DFT results

When Ag2In (space group C2/m, #12) (on the lattice of Mg2In) is calculated with optPBE-vdW (remark: doubtful), the mean carrier speed at the Fermi energy is 10.67 10⁵ m/s.
We ran r2SCAN meta-GGA on CaZn2Ga3 (space group P6/mmm, #191) and found that its average volume per atom is 19 Å³/atom.
We ran DFT-LDA on Ag2PdSn (space group P4/mmm, #123) and found that its density of states within about 0.4 eV of the Fermi energy is 0.380 states/eV per atom.
When L12 HfPt3 (space group Pm-3m) is calculated with MACE-MPA-0 (machine-learned potential), the lowest q = 0 optical phonon frequency ν_opt (minus sign if imaginary) is 121.7 1/cm.